alpha-cristobalite SiO₂ (101) surface carrying 4.9 × 10¹⁴ single silanols/cm², band of the O-H stretch of OH bonded to Si (one mode per cell) at the reacting site after the step O-MoOCl3* + H2S → O-MoOCl2(SH)* + HCl (earlier: MoOCl4 binds at O-H and loses Cl as HCl), 1.6 nm² per periodic cell
functional: rev-vdW-DF2
remark: such values missed their lab check in r2SCAN+rVV10; the product may have lower forms
harmonic vibrational frequency: 3681 cm-1